{"compound": "Si: silicon with 1 As, 1 F and 2 H added, and 2 Si removed, structure 05b5b6", "method": "DFT-r2SCAN", "E_rel (start = 0) [eV]": -2.01}